Crystal  Case  Method  Remark  Adsorption energy before reaction (negative if bound) [eV]  Reaction energy (from the separated reactants to the product) [eV]
Si(100)-(2×1), with one H on each dimer atom  etch step (*Si)2(*SiH)SiF + HF(g) → (*Si)(*SiH)SiF2 + *SiH (HF breaking the Si-Si back bond; biaxially strained by +2%), 1.23 nm² cell  HSE06-D3(BJ)//r2SCAN+rVV10  not checked against measurements  -0.33  -0.74